Computed values

Formula; System; Method; Remark; Result
reaction AlH3(N(CH3)3)* → AlH2(N(CH3)3)* + H* on Ru(0001) precovered with 13.8 Al per nm²; 1.02 nm² cell; harmonic transition-state theory on rev-vdW-DF2; "this method missed its lab check on clean surfaces' barriers; the surface itself rearranges; no saddle, as the path falls straight to the products; may be too fast, as any rise to the separated fragments isn't counted; further bonds break past the saddle"; log10 of the reaction probability per collision from the gas (300 °C) 0.0
the gas-phase reaction AlMe2(NSi2H6) → AlMe2 + NSi2H6; NSi2H6: disilylamido; ωB97M(2)//PBE0-D3(BJ); not checked against measurements; bond dissociation enthalpy at 298 K 491.9 kJ/mol